{"compound": "arsenic substituted for silicon at the (114)[1-10] symmetrical tilt grain boundary in C11b-structured WSi2", "system": "substituting for Si 1.7 Å from the boundary plane, one solute atom per 0.82 nm²", "method": "DFT (r2SCAN)", "remark": "not checked against measurements", "segregation energy from a substitutional site in bulk WSi2 (negative if bound) [eV]": -0.39}